Compound & Symmetry & System & Functional & Remark & Result & measured \\
\hline
cubic CaTiO3 & - & - & DFT-PBEsol & doubtful & harmonic average of the effective mass of holes over crystal directions 1.126 mₑ & - \\
CdS & #186 & ε_biax = -0.5% in the (10-10) plane & DFT (LDA) & - & harmonic average of the effective mass of holes over crystal directions 0.260 mₑ; E_strained − E_unstrained 0.321 meV/atom; mean in-plane stress (negative in compression) -0.421 GPa & unstrained CdS (phase not stated): hole mass 0.8 m_e (weighted average) \\
MgSn3O4 & #99 & - & rev-vdW-DF2 & - & harmonic average of the effective mass of holes over crystal directions 0.939 mₑ & - \\
Cs3Bi & Fm-3m & - & DFT (LDA) & - & harmonic average of the effective mass of holes over crystal directions 0.536 mₑ & - \\
Sc2InGaO6 & #187 & - & DFT-PBEsol & - & harmonic average of the effective mass of holes over crystal directions 1.191 mₑ & - \\
paraelectric LiNbO3 & R-3c & at 8 GPa & GLLB-SC & doubtful & harmonic average of the effective mass of holes over crystal directions 1.017 mₑ & - \\
Sr2GaSbO6 & #124 & - & vdW-DF-cx & doubtful & harmonic average of the effective mass of holes over crystal directions 1.535 mₑ & - \\
Au6CdZrSe6 & R3 & - & DFT-PBEsol & doubtful & harmonic average of the effective mass of holes over crystal directions 0.739 mₑ & - \\